Computed values

crystal  space group  functional  energy of formation [eV per atom]
U2Np3O10  P-1  r²SCAN+U  -3.75
MgHf2Ti3N6  C2/m  r2SCAN meta-GGA  -1.82
Mg₈Ag₂Sn  C2/m  r2SCAN meta-GGA  -0.06
La₂Pt₄AgSb₃  P4̄m2  r2SCAN meta-GGA  -0.92